formula, system, theory, result
gaseous SnI3⁺, "singlet, cation of: tin triiodide", ωB97X-D3(BJ), distance from central Sn to ligand I 2.547 angstrom; θ_I-Sn-I 120 degrees
gaseous SnI4, -, PBE0-D3(BJ), distance from the central Sn to the ligand I atom 2.666 angstrom; intrinsic atomic orbital charge on the central Sn 0.63 e; QTAIM atomic charge q(Sn) at the central atom 1.32 e
gaseous SnI3⁻, "singlet, anion of: tin triiodide", ωB97X-D3(BJ), distance from central Sn to ligand I 2.782 angstrom; θ_I-Sn-I 97 degrees